crystal & symmetry & case & functional & remark & electron affinity [eV] & experimental value \\
\hline
In3GaAl2N6 & C2 & (100) surface, 14.9 Å film & DFT-PBEsol & - & 4.49 & - \\
BSe & R3m, No. 160 & two-dimensional (2D) nanosheet, 2 layers & HSE06+D3 & - & 2.73 & - \\
HfWS$_{4}$ (100) surface & P2$_{1}$, No. 4 & 11.3 Å film & HSE03 & - & 5.03 & - \\
HfTiSSe$_{3}$ & C2/m, No. 12 & two-dimensional (2D) nanosheet, 2 layers & HSE06+D3 & - & 5.23 & - \\
BiTe2Br4 & P-1 & sheet, 2 layers & DFT (LDA) & - & 5.63 & - \\
BaLaNO (100) surface & Pca2$_{1}$, No. 29 & 3.7 Å film & r2SCAN+D3(BJ) & - & 1.04 & - \\
CaAlSiN$_{3}$ (100) surface & P2$_{1}$, No. 4 & 14.7 Å film & DFT (r2SCAN) & - & 0.94 & - \\
hexagonal K2UF6(10-10) surface & P-62m, hexagonal & 22.7 Å thick & DFT-PBEsol & - & 2.70 & - \\
TiS$_{3}$ & Cmcm, No. 63 & two-dimensional (2D) nanosheet, 1 layer & DFT (LDA) & - & 5.19 & - \\
In4Se3S & Pm & sheet, 2 layers & HSE06+D3 & doubtful & 4.37 & - \\
Ga$_{4}$AlAs$_{4}$Sb (11$\bar{2}$0) surface & R3m, No. 160 & 6.1 Å film & DFT (LDA) & - & 4.90 & - \\
Sr2MnO3F & P4/nmm & (100) surface, 9.5 Å film & HSE12s & not the ground state; doubtful & 2.36 & - \\
Na$_{3}$ScBr$_{6}$ (0001) surface & P$\bar{3}$1c, No. 163 & 12.9 Å film & DFT-PBEsol & - & 4.01 & - \\
YAgSnTe3 & P21/m & (110) surface, 7.6 Å film & HISS+SOC & - & 3.76 & - \\
AlN & P42/mnm & (110) surface, 16.8 Å film & DFT-PBEsol & - & 3.36 & AlN (wurtzite, P63mc): electron affinity 1.9 eV (298 K) \\
SbSe$_{2}$ & C2/m, No. 12 & two-dimensional (2D) nanosheet, 4 layers & HSE12s & - & 3.88 & - \\